formula; space group; case; method; remark; result
Ge; Fd-3m; S dopant on the Ge lattice site at the Shockley partial with 90° between its line and Burgers vector, Burgers vector 1/6⟨112⟩, line along ⟨110⟩, glide plane (111), core structure: glide set, with the double-period reconstruction, one defect per 16.1 Å of line; HSE06 on r2SCAN geometries; "not checked against measurements; an electronic state is unsure"; "most stable charge state at the dislocation core with the Fermi level at mid-gap 0.00 e; stable q (bulk site, EF − EV = Eg/2) 1 e; Fermi level above the bulk VBM at which the defect at the core changes between charge states 0 and -1 0.54 eV; +2/+1 charge-state transition energy in the bulk crystal, away from the dislocation, referenced to the bulk valence band edge 0.33 eV; +1/0 charge-state transition energy in the bulk crystal, away from the dislocation, referenced to the bulk valence band edge 0.44 eV"
an extra Zn atom in amorphous HfO2; -; Fermi level at mid-gap; PBEsol on r2SCAN geometries; "not checked against measurements; a learned potential made the glass"; thermodynamically stable charge state 2 e
GaAs; F-43m; substitutional P on the As site at the Ga-core undissociated 60° dislocation, Burgers vector 1/2⟨110⟩, line along ⟨110⟩, glide plane (111), core structure: glide set, with a 5/7 ring and a single period, one defect per 16.0 Å of line; HSE06 on r2SCAN geometries; not checked against measurements; "most stable charge state at the dislocation core with the Fermi level at mid-gap 0.00 e; stable q (bulk site, EF − EV = Eg/2) 0.00 e"
InP; F-43m; C_P substitutional defect at a 30° Shockley partial with In core, Burgers vector 1/6⟨112⟩, line along ⟨110⟩, glide plane (111), core structure: glide set, with its core atoms paired along the line, one defect per 16.7 Å of line; HSE06 on r2SCAN geometries; not checked against measurements; "most stable charge state at the dislocation core with the Fermi level 65% of the way up the gap 1 e; equilibrium charge state q in the bulk for EF = E_VBM + 65% of Eg -1 e"
SiC; P6₃mc; Li_i at the 30° Si-core Shockley partial in the basal plane, 4H polytype, Burgers vector 1/3⟨1-100⟩, line along ⟨11-20⟩, glide plane (0001), core structure: glide set, with its core atoms paired along the line, one defect per 12.3 Å of line; HSE06 on r2SCAN geometries; not checked against measurements; "most stable charge state at the dislocation core with the Fermi level at mid-gap 1 e; stable q (bulk site, EF − EV = Eg/2) 1 e"